{"formula": "Sc4HfAl5", "sg": "P4/mmm", "xc": "r2SCAN meta-GGA", "mean Bader charge (Sc) [e]": 1.24, "mean Bader charge (Hf) [e]": 0.65, "mean Bader charge (Al) [e]": -1.12}
{"formula": "Rb₂Li₂SiO₄", "sg": "P1̄", "xc": "r2SCAN meta-GGA", "mean Bader charge (Rb) [e]": 0.84, "mean Bader charge (Li) [e]": 0.89, "mean Bader charge (Si) [e]": 3.28, "mean Bader charge (O) [e]": -1.68}
{"formula": "ZnMn₂S₄", "sg": "Fd3̄m", "xc": "r2SCAN meta-GGA", "mean Bader charge (Zn) [e]": 0.96, "mean Bader charge (Mn) [e]": 1.36, "mean Bader charge (S) [e]": -0.92}
{"formula": "C₁₇H₂₁NO", "sg": "P1̄", "xc": "r2SCAN+rVV10", "mean Bader charge (C) [e]": 0.11, "mean Bader charge (H) [e]": 0.03, "mean Bader charge (O) [e]": -1.24, "mean Bader charge (N) [e]": -1.29}
{"formula": "Ti₃Nb₂Rh", "sg": "Cmmm", "xc": "r2SCAN meta-GGA", "mean Bader charge (Ti) [e]": 1.02, "mean Bader charge (Nb) [e]": -0.61, "mean Bader charge (Rh) [e]": -1.84}
{"formula": "Pd2TeSe2", "sg": "P21/m", "xc": "r2SCAN meta-GGA", "mean Bader charge (Pd) [e]": 0.06, "mean Bader charge (Te) [e]": 0.18, "mean Bader charge (Se) [e]": -0.15}
{"formula": "TlUSe₃", "sg": "C2/m", "xc": "r2SCAN+rVV10", "mean Bader charge (Tl) [e]": 0.60, "mean Bader charge (U) [e]": 1.98, "mean Bader charge (Se) [e]": -0.86}
{"formula": "K₂LiBS₃", "sg": "C2", "xc": "r2SCAN meta-GGA", "mean Bader charge (K) [e]": 0.83, "mean Bader charge (Li) [e]": 0.87, "mean Bader charge (B) [e]": 1.72, "mean Bader charge (S) [e]": -1.42}
{"formula": "SmRu₂P₂", "sg": "I4/mmm", "xc": "r2SCAN meta-GGA", "mean Bader charge (Sm) [e]": 1.62, "mean Bader charge (Ru) [e]": -0.28, "mean Bader charge (P) [e]": -0.53}
{"formula": "Pt₆Cu₅Sn", "sg": "Cmmm", "xc": "r2SCAN meta-GGA", "mean Bader charge (Pt) [e]": -0.51, "mean Bader charge (Cu) [e]": 0.38, "mean Bader charge (Sn) [e]": 1.16}
{"formula": "C₃₀H₄₈O₂", "sg": "P1̄", "xc": "r2SCAN+rVV10", "mean Bader charge (C) [e]": 0.07, "mean Bader charge (H) [e]": 0.00, "mean Bader charge (O) [e]": -1.16}
{"formula": "BaCaTe₂", "sg": "P6₃/mmc", "xc": "r2SCAN+rVV10", "mean Bader charge (Ba) [e]": 1.38, "mean Bader charge (Ca) [e]": 1.49, "mean Bader charge (Te) [e]": -1.43}